{"formula": "orthorhombic Li3CuO2", "sg": "No. 72", "xc": "r2SCAN+SOC", "energy separation of the spin-split valence bands [meV]": 0.00, "linear-in-k valence-band spin-splitting parameter [eV Å]": 0.00, "spin splitting of the conduction band [meV]": 0.00, "conduction-band spin-splitting coefficient α [eV Å]": 0.00}
{"formula": "tetragonal TaO2", "sg": "No. 141", "xc": "r²SCAN", "enthalpy of formation [eV atom⁻¹]": -2.78}